Calculated properties

1. Pd2AsTe (space group P-6m2): r²SCAN permittivity at 633 nm (ε1) -14, permittivity at 633 nm (ε2) 14
2. Sc2NiPdGa4 (space group Amm2): r²SCAN permittivity at 633 nm (ε1) -0.93, permittivity at 633 nm (ε2) 20
3. CaCu$_8$As$_4$ (space group No. 87): r²SCAN permittivity at 633 nm (ε1) 8.6, permittivity at 633 nm (ε2) 16
4. Ca$_2$Pd$_3$Si$_5$ (space group No. 72): r²SCAN permittivity at 633 nm (ε1) -4.4, permittivity at 633 nm (ε2) 14
5. Pd$_5$InBi (space group No. 123): r²SCAN permittivity at 633 nm (ε1) -14, permittivity at 633 nm (ε2) 22
6. Hf$_3$VFe$_4$ (space group No. 123): r²SCAN permittivity at 633 nm (ε1) 3.5, permittivity at 633 nm (ε2) 21
7. La$_6$Mg$_5$In (space group No. 65): r²SCAN permittivity at 633 nm (ε1) -6.7, permittivity at 633 nm (ε2) 19
8. Hf6CoBi2 (space group P-62m): r²SCAN permittivity at 633 nm (ε1) 1.6, permittivity at 633 nm (ε2) 20